Relaxed structures from a DFT study of these cases:
- C on O's site with added H near the interface of amorphous Al2O3 on β-Ga2O3(-201)
- C on O's site near the interface of amorphous Al2O3 on β-Ga2O3(-201)

They can include metastable forms and reference structures, such as a clean host or a free molecule. Learned potentials proposed many of the starting structures, and made any amorphous part.

A periodic cell (Al48CGa60HO161, charge +5), relaxed in r2SCAN:
271
Lattice="10.5862 0 0 0.3246 10.5813 0 0 0 25.3893" pbc="T T T"
Al 0.516 9.918 0.015
Ga 3.732 6.63 0.24
Ga 6.014 8.655 0.163
Ga 9.943 2.236 0.32
Ga 7.875 0.125 0.403
Ga 1.753 4.218 0.388
O 3.429 4.834 0.818
O 5.489 6.922 0.813
O 1.045 2.655 1.041
O 7.665 9.056 1.035
O 9.641 0.458 1.148
O 0.464 5.483 1.07
O 8.43 6.085 1.148
O 4.819 9.942 1.101
O 3.932 1.896 1.234
O 6.231 4.005 1.181
O 6.714 1.415 1.259
O 8.795 3.354 1.332
O 2.644 7.678 1.267
O 10.513 8.484 1.308
O 1.894 10.419 1.294
Ga 6.485 5.847 2.027
Ga 4.375 3.738 2.071
Ga 3.237 9.266 2.148
Ga 2.115 1.587 2.206
Ga 1.062 7.169 2.207
Ga 8.728 8.01 2.196
Ga 5.1 0.768 2.413
Ga 7.297 2.867 2.486
Ga 9.383 4.929 2.465
Ga 10.864 10.1 2.61
O 4.962 5.28 3.149
O 2.797 3.188 3.166
O 9.906 6.701 3.244
O 7.157 7.334 3.157
O 3.349 0.375 3.289
O 5.534 2.494 3.331
O 7.69 4.595 3.361
O 2.074 6.035 3.409
O 4.305 8.192 3.407
O 1.514 8.825 3.386
O 0.655 1.061 3.47
O 10.516 3.908 3.542
O 9.287 9.446 3.481
O 6.472 10.252 3.542
O 8.335 1.761 3.634
Ga 3.79 6.495 3.89
Ga 1.657 4.353 3.993
Ga 6.011 8.515 3.98
Ga 10.037 2.241 4.131
Ga 7.811 0.094 4.174
Ga 3.183 0.53 5.124
Ga 9.735 6.892 5.094
Ga 5.371 2.638 5.153
Ga 7.548 4.753 5.192
Ga 1.363 8.966 5.206
O 9.234 5.23 5.74
O 0.81 7.31 5.747
O 4.862 0.99 5.792
O 7.025 3.093 5.834
O 3.636 6.627 5.816
O 3.03 9.466 5.769
O 2.016 1.72 5.899
O 1.461 4.51 5.875
O 6.402 5.988 5.874
O 8.591 8.068 5.935
O 5.849 8.723 5.881
O 9.839 2.393 5.986
O 4.247 3.807 5.997
O 10.768 10.169 5.975
O 7.62 0.307 6.054
Ga 4.823 5.457 6.825
Ga 0.497 1.132 6.934
Ga 2.587 3.274 6.862
Ga 10.255 4.158 6.948
Ga 1.874 6.244 6.892
Ga 7.048 7.473 6.907
Ga 4.066 8.367 6.899
Ga 6.213 10.412 6.92
Ga 8.12 2.042 7.001
Ga 9.226 9.576 6.966
O 0.861 2.908 7.938
O 3.079 5.034 7.925
O 5.266 7.16 7.909
O 9.286 0.768 7.991
O 8.705 3.569 8.037
O 0.352 5.645 8.007
O 2.524 7.761 7.952
O 7.444 9.224 7.982
O 4.707 9.897 7.997
O 1.51 0.083 8.239
O 3.534 2.215 8.166
O 5.861 4.502 8.178
O 8.055 6.439 8.246
O 10.238 8.53 8.236
O 6.447 1.562 8.282
Ga 5.131 2.915 8.494
Ga 3.216 0.505 8.747
Ga 1.373 8.949 8.727
Ga 7.566 4.769 8.812
Ga 9.776 6.834 8.77
Ga 5.123 7.222 9.739
Ga 9.345 0.806 9.819
Ga 0.755 3.082 9.767
Ga 2.88 5.211 9.751
Ga 7.418 9.153 9.818
Ga 6.477 1.497 10.239
O 0.369 1.393 10.404
O 2.429 3.532 10.364
O 4.572 5.603 10.386
O 9.023 9.785 10.42
O 5.186 2.822 10.498
O 6.793 7.565 10.451
O 3.959 8.401 10.532
O 8.158 2.014 10.633
O 10.163 4.253 10.568
O 1.234 9.117 10.597
O 6.251 10.401 10.606
O 3.281 0.684 10.662
O 7.364 4.724 10.739
O 1.767 6.35 10.654
O 9.593 6.974 10.655
Ga 4.629 9.843 11.505
Ga 1.316 0.283 11.637
Ga 3.446 2.491 11.582
Ga 8.719 3.64 11.6
Ga 5.574 4.579 11.613
Ga 0.184 5.781 11.632
Ga 2.401 7.888 11.597
Ga 10.045 8.731 11.667
Ga 7.823 6.633 11.8
O 1.982 1.825 12.61
O 4.042 4.026 12.638
O 2.858 9.628 12.585
O 10.651 10.322 12.597
O 0.644 7.548 12.731
O 8.45 8.211 12.657
O 1.151 4.653 12.794
O 8.992 5.389 12.788
O 6.229 6.002 12.775
O 5.705 9.008 12.811
O 9.542 2.538 12.85
O 6.605 3.03 12.926
O 3.433 6.917 12.928
O 4.906 1.534 13.101
Ga 8.882 0.785 13.189
Ga 0.702 2.937 13.332
Ga 2.796 5.241 13.304
Ga 7.436 9.643 13.33
Ga 5.151 7.36 13.446
C 5.953 2.148 13.513
Al 2.695 9.764 14.336
Al 0.472 7.739 14.507
H 5.693 4.423 14.577
Al 8.963 5.612 14.608
O 6.226 1.822 14.803
O 4.318 10.095 14.863
O 1.27 0.313 15.089
O 9.073 1.024 15.088
O 10.618 6.112 15.06
O 2.065 8.297 15.105
Al 4.577 1.105 15.239
O 0.649 2.963 15.154
O 2.602 5.123 15.151
O 8.022 7.001 15.279
O 5.254 7.502 15.309
O 9.971 8.896 15.314
O 7.109 9.728 15.257
O 8.46 4.119 15.412
O 3.364 2.345 15.468
O 5.489 4.375 15.527
Al 3.713 4.021 15.917
Al 7.504 0.732 16.001
Al 10.614 10.453 15.997
Al 1.682 1.755 16.092
Al 9.612 2.798 16.104
Al 5.394 9.207 16.117
Al 6.56 6.771 16.215
Al 1.146 5.386 16.3
Al 8.607 8.449 16.448
Al 6.992 3.84 16.599
O 5.17 0.453 16.856
O 7.872 2.288 16.931
Al 2.24 8.407 16.913
O 10.595 1.455 17.011
O 10.617 4.251 17.187
O 8.649 10.215 17.223
O 7.138 5.525 17.269
O 1.473 6.849 17.302
O 3.853 9.08 17.269
O 6.681 8.204 17.352
O 0.93 9.537 17.425
O 3.134 4.272 17.499
O 2.355 1.092 17.642
O 9.365 7.295 17.712
Al 3.77 0.143 18
O 5.853 3.567 18.106
Al 0.684 0.495 18.444
Al 8.431 5.951 18.41
Al 0.412 7.435 18.733
Al 4.276 4.083 18.755
Al 8.05 0.367 18.883
Al 10.426 4.073 18.913
O 8.616 4.208 19.015
Al 6.71 8.213 19.2
Al 7.121 3.318 19.387
O 9.632 0.825 19.453
O 6.865 1.577 19.504
O 10.701 5.754 19.544
O 2.171 7.795 19.644
O 4.384 0.281 19.672
O 4.425 5.527 19.711
O 5 8.245 19.731
O 7.793 9.493 19.749
O 0.723 2.851 19.778
O 7.592 6.726 19.756
O 1.369 0.055 19.979
O 3.774 2.862 19.977
O 10.383 8.552 19.976
Al 3.685 7.069 20.147
Al 5.219 1.742 20.303
Al 2.173 3.036 20.773
Al 4.442 9.565 20.844
Al 0.158 1.224 20.944
O 6.203 3.739 20.856
Al 1.351 9.037 20.88
Al 9.15 9.358 21.059
Al 0.444 5.767 21.305
Al 5.211 5.282 21.354
Al 8.101 6.406 21.463
O 1.842 4.643 21.584
O 9.36 5.151 21.829
O 4.183 6.781 21.846
O 2.982 9.324 21.831
O 1.715 1.81 21.924
O 10.644 10.217 21.871
O 5.479 1.443 22.012
O 0.972 7.277 22.014
O 8.737 7.918 22.05
O 9.582 2.16 22.145
O 6.522 6.204 22.135
O 5.656 9.256 22.069
O 8.225 10.524 22.243
O 4.421 4.248 22.599
Al 6.255 0.002 22.768
Al 5.745 3.053 22.83
Al 9.013 3.664 22.909
Al 5.564 7.604 22.887
Al 2.807 4.733 23.118
Al 9.32 0.62 23.207
O 7.308 3.675 23.491
Al 3.163 9.374 23.626
Al 1.838 1.7 23.674
Al 1.064 7.31 23.755
Al 8.697 8.182 23.82
O 6.976 7.917 24.045
O 3.143 0.506 24.101
O 2.187 3.392 24.102
O 2.315 6.085 24.181
O 4.347 8.141 24.214
O 0.312 0.998 24.305
O 9.957 6.955 24.276
O 1.574 8.908 24.272
O 5.385 2.399 24.445
O 9.88 4.063 24.41
O 9.473 9.686 24.377
O 6.29 10.469 24.509
O 8.332 1.623 24.623
Al 4.573 0.951 25.158
Al 6.938 2.869 25.206
Al 9.648 5.569 25.315

A periodic cell (Al48CGa60HO161, charge +5), relaxed in r2SCAN:
271
Lattice="10.5862 0 0 0.3246 10.5813 0 0 0 25.3893" pbc="T T T"
Al 0.526 9.887 0.008
Ga 6.021 8.618 0.134
Ga 3.739 6.603 0.231
Ga 9.946 2.209 0.311
Ga 7.88 0.09 0.399
Ga 1.763 4.19 0.38
O 3.434 4.809 0.825
O 5.493 6.896 0.813
O 1.047 2.632 1.04
O 7.664 9.022 1.026
O 9.644 0.429 1.146
O 0.468 5.453 1.065
O 8.435 6.056 1.142
O 4.824 9.915 1.093
O 3.93 1.867 1.236
O 6.234 3.977 1.179
O 6.718 1.381 1.263
O 8.795 3.323 1.333
O 2.651 7.651 1.265
O 10.518 8.458 1.306
O 1.898 10.394 1.292
Ga 6.488 5.822 2.024
Ga 4.378 3.712 2.071
Ga 3.242 9.243 2.139
Ga 2.118 1.564 2.2
Ga 1.065 7.145 2.2
Ga 8.731 7.984 2.187
Ga 5.103 0.745 2.412
Ga 7.298 2.842 2.485
Ga 9.384 4.905 2.459
Ga 10.866 10.078 2.603
O 2.798 3.164 3.172
O 4.965 5.258 3.152
O 9.906 6.68 3.238
O 7.162 7.31 3.16
O 3.351 0.353 3.287
O 5.534 2.474 3.331
O 7.689 4.575 3.357
O 2.073 6.017 3.408
O 4.306 8.174 3.405
O 1.515 8.806 3.385
O 0.657 1.038 3.471
O 10.514 3.889 3.541
O 9.288 9.422 3.479
O 6.472 10.232 3.545
O 8.334 1.74 3.636
Ga 3.79 6.478 3.883
Ga 1.656 4.335 3.986
Ga 6.013 8.494 3.974
Ga 10.036 2.221 4.124
Ga 7.813 0.073 4.171
Ga 3.171 0.531 5.115
Ga 5.358 2.638 5.15
Ga 9.723 6.894 5.083
Ga 7.537 4.75 5.185
Ga 1.353 8.968 5.201
O 9.219 5.235 5.737
O 0.793 7.315 5.747
O 4.848 0.992 5.796
O 7.01 3.094 5.836
O 3.627 6.633 5.811
O 3.016 9.472 5.775
O 2.009 1.721 5.902
O 1.447 4.514 5.869
O 6.393 5.986 5.873
O 8.58 8.067 5.937
O 5.84 8.718 5.878
O 9.825 2.393 5.978
O 4.232 3.814 5.982
O 10.754 10.171 5.973
O 7.609 0.307 6.052
Ga 4.811 5.457 6.821
Ga 0.479 1.139 6.928
Ga 2.575 3.285 6.855
Ga 10.243 4.164 6.934
Ga 1.86 6.251 6.883
Ga 7.04 7.468 6.907
Ga 4.054 8.364 6.891
Ga 6.202 10.403 6.903
Ga 8.108 2.045 6.998
Ga 9.216 9.577 6.966
O 0.843 2.916 7.926
O 3.068 5.051 7.912
O 5.258 7.164 7.905
O 9.271 0.777 7.992
O 8.698 3.572 8.037
O 0.339 5.649 8.01
O 2.51 7.768 7.953
O 7.436 9.231 7.976
O 4.699 9.902 7.998
O 1.487 0.09 8.235
O 3.527 2.238 8.162
O 5.851 4.506 8.179
O 10.223 8.534 8.244
O 6.444 1.572 8.307
O 8.04 6.444 8.263
Ga 5.128 2.919 8.509
Ga 3.195 0.524 8.703
Ga 1.357 8.955 8.732
Ga 7.558 4.768 8.821
Ga 9.764 6.837 8.783
Ga 0.699 3.13 9.746
Ga 2.852 5.263 9.733
Ga 5.12 7.222 9.733
Ga 9.328 0.843 9.819
Ga 7.425 9.179 9.807
Ga 6.473 1.519 10.265
O 2.38 3.581 10.315
O 0.353 1.433 10.397
O 4.552 5.612 10.376
O 9.018 9.821 10.426
O 5.163 2.819 10.521
O 6.766 7.62 10.461
O 3.942 8.402 10.521
O 3.257 0.717 10.63
O 10.124 4.3 10.563
O 1.731 6.392 10.643
O 1.22 9.149 10.603
O 6.254 10.414 10.63
O 8.149 2.043 10.663
O 7.341 4.737 10.741
O 9.566 7.016 10.672
Ga 4.596 9.872 11.41
Ga 3.384 2.56 11.512
Ga 1.297 0.32 11.621
Ga 8.702 3.683 11.634
Ga 5.566 4.618 11.641
Ga 2.372 7.911 11.605
Ga 10.749 5.812 11.652
Ga 10.024 8.772 11.694
Ga 7.82 6.684 11.799
O 1.99 1.854 12.6
O 4.022 4.022 12.594
O 2.84 9.659 12.579
O 10.657 10.357 12.618
O 6.214 6.102 12.701
O 8.386 8.29 12.654
O 1.162 4.674 12.773
O 8.989 5.431 12.786
O 0.609 7.575 12.755
O 9.573 2.577 12.855
O 3.421 6.938 12.906
O 5.576 9.165 12.911
O 6.661 3.184 12.995
Ga 8.908 0.85 13.219
Ga 2.809 5.25 13.305
Ga 7.442 9.764 13.327
O 5.105 1.584 13.373
Ga 0.724 2.976 13.368
Ga 5.13 7.371 13.45
C 6.055 2.378 13.708
H 4.888 9.809 13.922
Al 2.604 9.818 14.319
Al 8.968 5.598 14.626
Al 0.455 7.72 14.551
O 4.324 10.171 14.756
O 1.274 0.387 15.115
O 9.078 1.048 15.119
O 6.297 2.242 15.052
O 2.626 5.18 15.127
O 10.627 6.089 15.092
O 2.046 8.345 15.102
O 0.69 3.029 15.188
O 6.972 9.977 15.195
Al 4.676 1.22 15.277
O 7.962 6.941 15.289
O 5.276 7.615 15.274
O 8.486 4.08 15.362
O 9.935 8.874 15.354
O 3.443 2.443 15.523
O 5.5 4.819 15.634
Al 3.842 4.185 15.914
Al 10.599 10.464 16.032
Al 7.55 0.79 16.078
Al 1.728 1.834 16.127
Al 6.399 6.465 16.085
Al 9.641 2.871 16.179
Al 5.49 9.195 16.222
Al 1.215 5.338 16.341
Al 6.899 3.817 16.424
Al 8.594 8.305 16.507
O 5.137 0.459 16.867
Al 2.239 8.428 16.92
O 10.605 1.488 17.032
O 7.919 2.352 17.032
O 10.599 4.255 17.225
O 3.855 9.123 17.232
O 8.628 10.185 17.224
O 7.208 5.435 17.287
O 1.485 6.864 17.293
O 6.705 8.166 17.318
O 0.946 9.575 17.414
O 3.026 4.341 17.452
O 2.364 1.133 17.664
O 9.396 7.229 17.747
Al 3.763 0.174 18.029
O 5.735 3.469 17.982
Al 8.439 5.882 18.417
Al 0.695 0.52 18.452
Al 4.2 4.058 18.693
Al 0.441 7.371 18.756
Al 8.058 0.311 18.905
Al 10.418 4.036 18.952
O 8.633 4.176 19.09
Al 7.108 3.244 19.171
Al 6.727 8.166 19.173
O 6.861 1.517 19.448
O 9.64 0.775 19.465
O 10.754 5.707 19.57
O 2.194 7.776 19.633
O 4.399 0.299 19.688
O 4.422 5.502 19.651
O 7.6 6.69 19.749
O 5.012 8.234 19.704
O 0.715 2.795 19.789
O 7.813 9.433 19.754
O 3.729 2.85 19.942
O 1.386 0.032 19.974
O 10.41 8.511 19.977
Al 3.708 7.045 20.124
Al 5.252 1.804 20.299
O 6.156 3.648 20.694
Al 2.167 2.996 20.777
Al 4.469 9.559 20.827
Al 1.376 9.014 20.866
Al 0.163 1.185 20.95
Al 9.17 9.305 21.056
Al 5.229 5.204 21.28
Al 0.461 5.728 21.328
Al 8.111 6.353 21.445
O 1.846 4.596 21.599
O 9.377 5.113 21.842
O 4.204 6.721 21.815
O 3.007 9.292 21.817
O 1.72 1.77 21.932
O 10.661 10.174 21.874
O 5.496 1.414 22.008
O 0.998 7.24 22.018
O 8.752 7.864 22.042
O 6.53 6.122 22.106
O 5.671 9.208 22.058
O 9.591 2.114 22.154
O 8.239 10.472 22.241
O 4.439 4.192 22.56
Al 6.59 10.541 22.75
Al 5.732 2.994 22.859
Al 9.013 3.621 22.897
Al 5.575 7.54 22.854
Al 2.834 4.695 23.108
Al 9.329 0.576 23.203
O 7.302 3.623 23.471
Al 3.179 9.336 23.609
Al 1.847 1.664 23.678
Al 1.082 7.276 23.755
Al 8.708 8.14 23.807
O 6.985 7.86 24.027
O 3.151 0.466 24.1
O 2.212 3.357 24.104
O 2.335 6.046 24.18
O 4.36 8.095 24.196
O 0.319 0.963 24.31
O 9.974 6.922 24.276
O 1.591 8.875 24.271
O 9.871 4.02 24.41
O 9.481 9.646 24.376
O 5.381 2.36 24.468
O 6.296 10.428 24.497
O 8.332 1.587 24.625
Al 4.575 0.902 25.165
Al 6.945 2.83 25.21
Al 9.653 5.535 25.308

A periodic cell (Al48CGa60HO161, charge +6, net moment 1 μB), relaxed in r2SCAN:
271
Lattice="10.5862 0 0 0.3246 10.5813 0 0 0 25.3893" pbc="T T T"
Al 0.545 9.894 0.006
Ga 6.04 8.619 0.144
Ga 3.76 6.611 0.217
Ga 9.983 2.215 0.308
Ga 7.913 0.086 0.385
Ga 1.777 4.199 0.368
O 3.453 4.812 0.818
O 5.512 6.893 0.824
O 7.678 9.031 1.046
O 1.084 2.64 1.058
O 6.284 3.971 1.141
O 0.485 5.456 1.073
O 4.838 9.897 1.097
O 9.67 0.434 1.152
O 6.748 1.371 1.242
O 3.953 1.861 1.21
O 8.45 6.054 1.157
O 2.672 7.641 1.269
O 10.539 8.455 1.307
O 1.923 10.392 1.298
O 8.887 3.327 1.382
Ga 4.409 3.705 2.018
Ga 6.525 5.814 2.011
Ga 3.259 9.228 2.143
Ga 2.154 1.557 2.197
Ga 1.09 7.131 2.196
Ga 8.756 7.974 2.178
Ga 5.138 0.707 2.359
Ga 7.359 2.834 2.43
Ga 9.426 4.9 2.476
Ga 0.311 10.069 2.597
O 5.572 2.461 3.232
O 2.867 3.143 3.209
O 5.002 5.222 3.159
O 9.931 6.671 3.24
O 7.191 7.298 3.171
O 3.391 0.356 3.291
O 7.708 4.553 3.365
O 2.103 6 3.412
O 4.328 8.159 3.41
O 1.543 8.794 3.381
O 0.692 1.026 3.485
O 9.321 9.408 3.482
O 10.553 3.888 3.571
O 6.48 10.237 3.565
O 8.339 1.748 3.658
Ga 3.824 6.457 3.872
Ga 1.699 4.315 3.992
Ga 6.036 8.483 3.964
Ga 7.843 0.058 4.147
Ga 10.06 2.212 4.105
Ga 5.369 2.618 4.986
Ga 3.183 0.533 5.114
Ga 9.73 6.878 5.078
Ga 7.529 4.737 5.185
Ga 1.371 8.952 5.193
O 9.217 5.215 5.73
O 0.803 7.3 5.738
O 4.869 1.04 5.829
O 3.651 6.594 5.814
O 3.036 9.466 5.761
O 6.951 3.075 5.878
O 1.491 4.488 5.882
O 6.395 5.956 5.915
O 8.594 8.043 5.947
O 5.855 8.689 5.876
O 7.639 0.279 6.032
O 2.042 1.709 5.951
O 9.849 2.373 5.971
O 10.775 10.145 5.984
O 4.348 3.693 6.13
Ga 0.495 1.106 6.936
Ga 10.237 4.156 6.929
Ga 4.82 5.503 6.911
Ga 1.863 6.24 6.872
Ga 7.06 7.449 6.924
Ga 4.06 8.361 6.89
Ga 6.24 10.355 6.873
Ga 8.167 1.998 6.957
Ga 2.531 3.267 6.958
Ga 9.233 9.55 6.971
Ga 5.235 2.817 7.677
O 0.832 2.904 7.947
O 3.062 5.05 7.915
O 5.251 7.16 7.942
O 2.511 7.764 7.934
O 9.283 0.755 7.999
O 8.688 3.543 8.013
O 0.333 5.636 7.998
O 7.444 9.214 7.98
O 4.718 9.9 7.96
O 1.509 0.087 8.242
O 6.46 1.537 8.22
O 3.594 2.266 8.255
O 5.802 4.443 8.255
O 8.034 6.405 8.258
O 10.226 8.52 8.256
Ga 3.23 0.526 8.675
Ga 1.364 8.953 8.72
Ga 7.526 4.726 8.798
Ga 9.752 6.82 8.771
Ga 2.84 5.259 9.733
Ga 9.246 0.868 9.831
Ga 0.646 3.124 9.762
Ga 5.096 7.222 9.779
Ga 7.351 9.241 9.818
Ga 6.317 1.65 10.159
O 2.315 3.61 10.347
O 0.289 1.432 10.414
O 6.762 7.634 10.444
O 4.5 5.623 10.457
O 3.909 8.421 10.508
O 8.958 9.841 10.451
O 3.203 0.675 10.601
O 8.04 2.064 10.642
O 10.085 4.308 10.558
O 1.702 6.401 10.62
O 1.188 9.154 10.592
O 6.18 10.503 10.581
O 7.337 4.757 10.723
O 9.541 7.021 10.658
O 5.11 2.86 10.823
Ga 3.342 2.473 11.359
Ga 4.585 9.861 11.47
Ga 1.295 0.308 11.594
Ga 8.663 3.681 11.625
Ga 5.582 4.582 11.604
Ga 10.718 5.822 11.632
Ga 2.35 7.923 11.588
Ga 10.016 8.755 11.631
Ga 7.784 6.66 11.764
O 1.997 1.873 12.562
O 2.828 9.673 12.574
O 10.631 10.33 12.593
O 6.18 6.058 12.687
O 0.595 7.58 12.739
O 8.416 8.27 12.655
O 9.591 2.589 12.822
O 3.915 4.072 12.775
O 1.121 4.706 12.784
O 8.959 5.435 12.773
O 5.633 9.01 12.783
O 3.376 6.956 12.905
O 6.719 3.201 13.094
Ga 9.041 0.878 13.26
O 5.118 1.631 13.422
Ga 0.743 2.991 13.355
Ga 2.653 5.392 13.435
Ga 5.094 7.348 13.446
Ga 7.316 9.495 13.43
H 4.096 3.44 13.49
C 6.104 2.377 13.779
Al 2.671 9.834 14.342
Al 0.426 7.77 14.536
Al 8.932 5.62 14.614
O 4.269 10.201 14.9
O 1.217 0.391 15.051
O 9.003 1.014 15.094
O 6.324 2.206 15.115
O 10.597 6.127 15.074
O 2.025 8.358 15.098
O 0.667 3.037 15.169
O 2.584 5.211 15.23
O 6.989 9.961 15.173
Al 4.63 1.191 15.279
O 7.927 6.97 15.264
O 5.236 7.59 15.265
O 9.893 8.893 15.345
O 8.483 4.104 15.373
O 3.441 2.497 15.478
O 5.48 4.809 15.681
Al 3.821 4.21 16.007
Al 10.576 10.464 16.028
Al 7.48 0.819 16.112
Al 1.71 1.818 16.082
Al 6.386 6.501 16.118
Al 5.366 9.222 16.126
Al 9.634 2.92 16.213
Al 1.131 5.406 16.357
Al 6.905 3.836 16.482
Al 8.556 8.329 16.521
O 5.199 0.476 16.885
Al 2.226 8.448 16.917
O 10.592 1.495 16.998
O 7.951 2.369 17.045
O 10.583 4.276 17.234
O 8.604 10.206 17.223
O 7.224 5.462 17.29
O 1.461 6.892 17.307
O 6.687 8.164 17.292
O 3.843 9.108 17.274
O 0.929 9.593 17.401
O 3.05 4.318 17.544
O 2.373 1.129 17.614
O 9.387 7.251 17.747
Al 3.778 0.172 18.011
O 5.786 3.498 18.057
Al 0.697 0.536 18.437
Al 8.442 5.903 18.433
Al 4.243 4.062 18.754
Al 0.435 7.394 18.77
Al 8.06 0.327 18.908
Al 10.424 4.054 18.97
O 8.64 4.197 19.116
Al 6.719 8.18 19.156
Al 7.128 3.267 19.267
O 9.647 0.798 19.452
O 6.874 1.533 19.482
O 10.75 5.728 19.574
O 2.19 7.778 19.647
O 4.396 0.286 19.676
O 4.448 5.513 19.693
O 5.016 8.233 19.714
O 7.811 9.444 19.75
O 0.733 2.806 19.778
O 7.597 6.708 19.759
O 1.39 0.046 19.958
O 3.76 2.842 19.977
O 10.409 8.533 19.982
Al 3.709 7.053 20.139
Al 5.246 1.762 20.295
Al 2.179 3.005 20.777
O 6.185 3.665 20.787
Al 4.473 9.556 20.828
Al 0.173 1.196 20.939
Al 1.381 9.032 20.864
Al 9.168 9.318 21.057
Al 5.235 5.24 21.321
Al 0.469 5.743 21.332
Al 8.117 6.37 21.451
O 1.852 4.606 21.596
O 9.387 5.129 21.849
O 4.207 6.747 21.838
O 3.009 9.304 21.817
O 1.726 1.776 21.924
O 10.669 10.191 21.871
O 5.495 1.402 22
O 1.001 7.252 22.027
O 8.762 7.879 22.048
O 9.605 2.128 22.149
O 6.543 6.147 22.131
O 5.672 9.216 22.066
O 8.247 10.485 22.245
O 4.444 4.216 22.579
Al 5.758 3.014 22.792
Al 6.597 10.546 22.751
Al 9.033 3.634 22.897
Al 5.586 7.558 22.867
Al 2.836 4.702 23.108
Al 9.343 0.591 23.196
O 7.321 3.627 23.459
Al 3.187 9.336 23.605
Al 1.858 1.669 23.665
Al 1.087 7.28 23.762
Al 8.721 8.148 23.809
O 6.999 7.877 24.04
O 3.156 0.467 24.09
O 2.215 3.36 24.1
O 2.335 6.045 24.191
O 4.368 8.097 24.211
O 0.335 0.973 24.314
O 9.98 6.928 24.288
O 1.602 8.879 24.276
O 5.385 2.369 24.418
O 9.886 4.023 24.419
O 9.49 9.659 24.382
O 6.304 10.435 24.498
O 8.357 1.605 24.629
Al 4.582 0.921 25.121
Al 6.94 2.824 25.149
Al 9.665 5.538 25.316
